Calculated properties

We ran LDA on a nanosheet of PbSn3O4 (remark: doubtful) and found that its CBM depth below vacuum is 2.5 eV.